compound & space group & case & method & remark & result \\
\hline
F⁺ fragment ion production via e⁻ + CF3NF2 → NF2CF2 + F⁺ + 2e⁻ in the gas phase & - & parent molecule: pentafluoromethylamine & PBE0-D3(BJ)//ωB97X-D3(BJ) & - & thermodynamic threshold energy at 0 K 22.64 eV \\
hydroxylated (-111) surface of monoclinic HfO2 with 2.3 terminal OH/nm² and 2.3 bridging OH/nm² & - & band of the skeletal bend at Hf bonded to seven O (mixed with the Mo-C stretch of C bonded to Mo and O; one mode per cell) at the reacting site after the step Mo(CO)6 → Mo(CO)5* + CO, 1.3 nm² per periodic cell & DFT (PBEsol) & such values missed their lab check in r2SCAN+rVV10; the product may have lower forms & harmonic frequency ω 466 cm^-1 \\
Ga2O3 in the amorphous phase & - & Ga atom (bonded to 5 O; 3.93 Å from the defect) at an O vacancy holding one H (charge -1; as H on metal; the missing O was bonded to 3 Ga; nearest metals Ga at 1.8 Å, Ga at 1.9 Å, Ga at 2.4 Å, Ga at 3.3 Å and Ga at 3.6 Å) & HSE06 on r2SCAN geometries & such values missed their lab check; a learned potential made the glass; metals trap two of the electrons, and in HSE06 such forms are almost never as stable as charge +1 & ⁷¹Ga quadrupolar coupling constant C_Q -13.7 MHz \\
O at the asymmetric Σ75 52.2° GB with planes (3 -4 0)/(2 -11 10) in face-centred cubic Rh & - & lowest configuration found in the search, areal density 3.69 solute atoms/nm² & RPBE & not checked against measurements; the solute changed the boundary's structure; a lower structure may exist & segregation energy per solute, mean, from its most favourable site in bulk Rh (negative if bound) -1.76 eV \\
Al2O3 (amorphous, 7.2 surface OH per nm²) & - & surface Al atom (bonded to 6 O; 2.0 Å below the adsorbate-free surface's top heavy atom) beside reacted HCl (split into Cl (on Al) and H (on O)), θ = 0.90 nm⁻² & HSE06 ΔSCF on r2SCAN+rVV10 geometries & its lab check passed, but had no case like this; one small patch, and a learned potential made the glass; the surface is metastable, as it has a lower form; its calibration, in a metal, may not carry over; other products may be lower & Al 2p3/2 XPS binding energy referred to the vacuum level of the surface before adsorption and calibrated to a single measured peak 79.99 eV \\
C vacancy near the SiO2-covered polar faces of 4H-SiC & - & 4H-SiC(0001)/SiO2, Si face, interface 1, 1.3 Å inside the SiC, site coordination 4 Si & r2SCAN meta-GGA & one site in one model; the defect moves or rebonds away from this site; includes a wider rearrangement of the stack; the same calculation in HSE06 missed its lab check & E(+1/0) − E_V in terms of the 4H-SiC valence band edge 1.23 eV \\
H/Si(001)-(2×1), H-covered everywhere but the reaction site & - & reaction SiHCl3(g) → SiHCl2* + Cl* (dissociative adsorption; SiHCl2 goes to the Sn atom and Cl to the Si atom) at the two atoms of one dimer (bare Si and bare Sn), in-plane supercell area 2.36 nm² & r2SCAN+rVV10 & not checked against measurements & ΔE_ads before reaction (negative if bound) -0.40 eV; energy of reaction, from isolated reactants to product -1.86 eV \\
InGaZnO4 in the amorphous phase & - & In atom (bonded to 5 O at 2.07 to 2.37 Å), pristine, quenched model 3 & r2SCAN meta-GGA & such values missed their lab check, which had only other elements; a learned potential made the glass & quadrupole coupling constant C_Q of ¹¹⁵In 156 MHz; η (EFG) 0.79 \\
the gas-phase reaction SrCp2 → SrCp + Cp & - & - & a collision-limit estimate on ωB97M-V//PBE0-D3(BJ) & not checked against measurements & log10 of an upper bound on the high-pressure rate constant in s⁻¹ at 200 °C -23.4; log10 of an upper bound on the high-pressure rate constant in s⁻¹ at 300 °C -16.0; log10 of an upper bound on the high-pressure rate constant in s⁻¹ at 400 °C -10.8 \\
Mo3Re2C & P4132 & r2SCAN structure & PBEsol + Boltzmann transport with a constant mean free path & the same calculation in r2SCAN missed its lab check & Hall carrier concentration n_H at 295 K (from the magnitude of the mean R_H) 3.70 ×10²² cm⁻³; μ_H(295 K) per nm of mean free path 0.881 cm²/Vs \\
freestanding (001)-oriented Hf0.5Zr0.5O2 thin film 2 cation layers thick, cut from the ferroelectric orthorhombic Pca2_1 phase & - & c-axis polarization, plane-by-plane Hf/Zr alternation, 1 extra F⁻ on the + surface and as many F in place of O on the − surface per 26 Å² cell & r2SCAN+rVV10 & not checked against measurements; it may have no barrier to the lower form; only metastable & cation layer 1 effective coordination number (layers numbered from the +P face) 5.0; cation layer 2 effective coordination number (layers numbered from the +P face) 5.8 \\
RuO4 adsorbed on bare NiSi(010), in the setting Pnma, whose b is the shortest axis & - & coverage 0.89 per nm², intact & r2SCAN+rVV10 & not checked against measurements; partly dissociated, with a bond stretched by over 18%; the thin slab distorts; the surface is metastable, as it has a lower form; at best metastable, as a reacted form is lower in r2SCAN+rVV10 & adsorption energy, negative when adsorption is favourable -7.81 eV \\
MgO & - & oxygen self-interstitial, charge +1, spin 1/2, about C2h symmetry, nucleus: O with 1 O at 1.32 Å and 3 Mg at 1.95 to 2.12 Å, part of the defect and with the most spin, mean of 2 alike & HSE06 hybrid DFT & - & ¹⁷O principal hyperfine coupling constant (smallest in magnitude) 39.8 MHz; ¹⁷O A-tensor eigenvalue of intermediate magnitude 41.2 MHz; ¹⁷O A-tensor eigenvalue of largest magnitude -172 MHz; core spin-polarisation contribution to A_iso(¹⁷O) 57.5 MHz \\
gaseous Mo(CO)3(CNMe)⁻ & - & doublet, anion of: tricarbonyl(methyl isocyanide)molybdenum & ωB97X-D3(BJ) & - & highest Hirshfeld spin population on one carbonyl ligand 0.21; Hirshfeld spin population on the methyl isocyanide ligand 0.46 \\
gaseous Zn(OiPr)2⁻ & - & doublet, anion of: diisopropoxozinc & ωB97X-D3(BJ) & - & minimum Zn–O distance between central atom and ligand 1.907 Å; maximum centre-to-ligand Zn–O distance 1.920 Å; angle between two Zn–O bonds 116 ° \\
4H-SiC & - & hydrogen interstitial paired with the hydrogen interstitial, 4H polytype, charge state 0, C_3v symmetry & r2SCAN meta-GGA & - & H–H bond length at the defect 0.747 Å; total spin magnetic moment 0 μB \\